DFT results

Formula; Symmetry; Functional; Remark; Energy of formation [eV/atom]
cubic Ir5NiSe8; F-43m, No. 216; mBEEF; doubtful: it includes the strain energy of another functional's geometry; -0.10
tetragonal Pd5Sn2; P4/mmm, No. 123; mBEEF; -; -0.58
hexagonal ordered CdW0.5Mo0.5N2; P-6m2, No. 187; RPA@r2SCAN; -; -0.07
trigonal YNi2O6; P-31m, No. 162; DFT (r2SCAN); -; -1.62